Computed values

crystal	system	method	remark	log10(k$_f$/s⁻¹) at 300 °C starting from the adsorbed pre-reaction complex	log10(k$_f$/s⁻¹) at 400 °C starting from the adsorbed pre-reaction complex
OH-functionalized amorphous SiO$_2$ (4.1 groups/nm²)	reaction (O)2Si(SiCl3)Cl* + H2O → (O)2Si(SiCl3)(OH)* + HCl (co-reactant's ligand exchange; following O-H* + Si2Cl6 → O-Si(SiCl3)Cl2* + HCl and then O-H* + O-Si(SiCl3)Cl2* → (O)2Si(SiCl3)Cl* + HCl; the grafted Si is bonded to two O of the surface; SiCl3 = trichlorosilyl), A$_{cell}$ = 1.45 nm²	transition-state theory on rev-vdW-DF2//r2SCAN+rVV10	r2SCAN+rVV10 missed its lab check on barriers; a higher saddle may lie on the way; one patch of a glass that a learned potential made	5.3	6.1